[LDA] zincblende ZnTe: C44 = 34.71 GPa, Poisson's ratio (Voigt–Reuss–Hill average) = 0.299, polycrystalline longitudinal sound velocity = 3.911 km s⁻¹, S-wave velocity of the polycrystalline material = 2.094 km s⁻¹, elastic-constant Debye temperature TD = 231.9 K; vs experimental value: C44 31.2 GPa (cubic), Poisson's ratio 0.31, longitudinal speed of sound 3.8 km/s (298 K), Debye temperature 225 K (cubic, single crystal)